Calculated properties

With DFT (r2SCAN), we obtain for YScMgGa (F-43m) an avg. Im ε_inter for λ from 800 to 2500 nm of 24.
Calculations on La3 Ni4 (#63) with DFT (r2SCAN) yield an avg. Im ε_inter for λ from 800 to 2500 nm of 39.
Calculations on Ir1 S8 Ti3 (#166) with r2SCAN+rVV10 yield an avg. Im ε_inter for λ from 800 to 2500 nm of 7.5.
With DFT (r2SCAN), we obtain for Eu1 Pb3 (#221) an avg. Im ε_inter for λ from 800 to 2500 nm of 84.
With DFT (r2SCAN), we obtain for Al1 Ti6 Zn5 (#65) an avg. Im ε_inter for λ from 800 to 2500 nm of 30.
With DFT (r2SCAN), we obtain for Zn5 Zr1 (#65) an avg. Im ε_inter for λ from 800 to 2500 nm of 28.
With DFT (r2SCAN), we obtain for Pt3 Si1 (#127) an avg. Im ε_inter for λ from 800 to 2500 nm of 42.
Calculations on Gd2Ir2Cu (Immm) with DFT (r2SCAN) yield an avg. Im ε_inter for λ from 800 to 2500 nm of 32.
With DFT (r2SCAN), we obtain for B7 Co1 Hf3 (#63) an avg. Im ε_inter for λ from 800 to 2500 nm of 33.
Calculations on Ba2Ge3 (Cmcm) with DFT (r2SCAN) yield an avg. Im ε_inter for λ from 800 to 2500 nm of 22.
With r2SCAN+rVV10, we obtain for Bi1 Se3 Sn1 (#11) an avg. Im ε_inter for λ from 800 to 2500 nm of 5.6.
With DFT (r2SCAN), we obtain for Al2 Ba1 Zn2 (#139) an avg. Im ε_inter for λ from 800 to 2500 nm of 22.